Simulation summary

Compound, Symmetry, System, Functional, Remark, Activation energy of diffusion at a fixed vacancy concentration [eV]
HfB2, P6/mmm, "beryllium diffusion via vacancies, occupying the Hf lattice site, associated with a missing Hf atom", PBEsol on r²SCAN geometries, the same calculation in r2SCAN missed its lab check; may not be converged with the cell's size, 4.82